Calculated properties

Calculations on Ir3Nb (space group Pm-3m) with DFT (PBEsol) yield a bulk modulus of 349 GPa.
Calculations on Ge with DFT (PBEsol) yield a bulk modulus of 67 GPa. When it is measured, the bulk modulus is 75 GPa (diamond, single crystal, adiabatic).
Calculations on Ba2SeO (space group P4/mmm) with DFT (PBEsol) yield a bulk modulus of 49 GPa.
With DFT (PBEsol), we obtain for ordered Sc0.5Ga0.5N (space group R-3m) (biaxial ε_∥ = +2%, (0001) plane) a bulk modulus of 191 GPa.
With DFT (PBEsol), we obtain for Zr3TiC4 (space group Pm-3m) a bulk modulus of 238 GPa.
Calculations on TiCuAl2 (space group P4/mmm) with r2SCAN meta-GGA yield a bulk modulus of 127 GPa.
With r2SCAN meta-GGA, we obtain for Al2CuRu (space group P4/mmm) a bulk modulus of 173 GPa.
With r2SCAN meta-GGA, we obtain for HfTiCN (space group P3m1) a bulk modulus of 253 GPa.
With r2SCAN meta-GGA, we obtain for Al2CuNi (space group P4/mmm) a bulk modulus of 156 GPa.
Calculations on Mo3Ti (space group Cmmm) with r2SCAN meta-GGA yield a bulk modulus of 225 GPa.
With DFT (PBEsol), we obtain for Al2OsCo (space group P4/mmm) a bulk modulus of 222 GPa.
Calculations on Al2YScN4 (space group R3m) with DFT (PBEsol) yield a bulk modulus of 213 GPa.
Calculations on Cu2La (space group P6/mmm) with PET-OMat-S (machine-learned potential) yield a bulk modulus of 68 GPa.
With PET-OMAD-S (machine-learned potential), we obtain for CsCl-type RuSc a bulk modulus of 141 GPa.
With DFT (PBEsol), we obtain for Al2CuIr (space group P-6m2) a bulk modulus of 161 GPa.
With DFT (PBEsol), we obtain for Mo2Ta (space group P-3m1) a bulk modulus of 257 GPa.